Computed values

Within HSE06, Na4(O2)3 (Cc) is found to have an E_f of -0.8 eV/atom.

Within r2SCAN, Ga7MoSi8O28 (P1) is found to have an E_f of -2.5 eV/atom.

Ba6Sb3O2 (I4/mmm) was studied in r2SCAN, where its E_f equals -1.8 eV/atom.

When WSi2 (MoSi2-type, C11b, I4/mmm) is measured, the formation enthalpy is -92 kJ/mol (298 K). Within r2SCAN+rVV10, hexagonal WSi2 (P6222) (no spin) is found to have an E_f of -0.3 eV/atom.